1. Y4As2S3 [P-3m1]: r2SCAN+rVV10 magnetic moment 0.00 μB per atom
2. Y4As2Se3 [P-3m1]: r2SCAN+D4 magnetic moment 0.00 μB per atom
3. FeCo2Sn3 [Cmmm]: GGA-PBEsol magnetic moment 0.00 μB per atom
4. W2Re3O2N8H5 [Cm]: r2SCAN+rVV10 magnetic moment 0.00 μB per atom
5. barium thorium nitride Ba2ThN2 [R-3m]: r2SCAN+U magnetic moment 0.00 μB per atom
6. Y8O10(O2)F2 [C2/m]: r2SCAN meta-GGA magnetic moment 0.00 μB per atom
7. magnesium tungsten molybdenum nitride Mg2WMoN4 [Pbcm]: r2SCAN meta-GGA magnetic moment 0.00 μB per atom
8. intermetallic CaPt2Ga2 [I4/mmm]: r2SCAN meta-GGA magnetic moment 0.00 μB per atom
9. LiSr3AlSb2Se2 [P2/m]: r2SCANh magnetic moment 0.00 μB per atom
10. magnesium tin iodide Mg2SnI6 [R3m]: r2SCAN+rVV10 magnetic moment 0.00 μB per atom
11. cubic GeTe [Fm-3m]: rev-vdW-DF2 magnetic moment 0.00 μB per atom
12. cesium calcium bismuth antimonide Cs2Ca2BiSb [P4mm]: r2SCAN+rVV10 magnetic moment 0.00 μB per atom
13. Cu2BeGeSe4 [I-42m]: HSE06 hybrid DFT magnetic moment 0.00 μB per atom
14. Cd16Zn16OTe31 [Cmm2]: HSEsol magnetic moment 0.00 μB per atom
15. LaAcCoAlO6 [P42/mmc]: r2SCAN meta-GGA magnetic moment 0.00 μB per atom
16. scandium tin selenide Sc4SnSe3 [I4/mmm]: r2SCAN+rVV10 magnetic moment 0.00 μB per atom
17. PtCd15Ge8Si8P32 [P-4]: r2SCANh magnetic moment 0.00 μB per atom
18. Lu2TeS2 [R-3m]: rev-vdW-DF2 magnetic moment 0.00 μB per atom
19. gallium titanium tin oxide Ga2Ti2Sn2O9 [Pbam]: r2SCAN meta-GGA magnetic moment 0.00 μB per atom
20. hexagonal Sb2Te: r2SCAN+rVV10 magnetic moment 0.00 μB per atom
21. scandium hafnium mercury boride Sc3Hf2Hg2B8 [P-3m1]: r2SCAN meta-GGA magnetic moment 0.00 μB per atom
22. NaSi (sodium silicide) [C2/c]: r2SCAN+rVV10 magnetic moment 0.00 μB per atom
23. intermetallic Sc3Zr3Ni2 [Pmc21]: r2SCAN meta-GGA magnetic moment 0.00 μB per atom
24. Ir5Si4 [P-1]: r2SCAN meta-GGA magnetic moment 0.00 μB per atom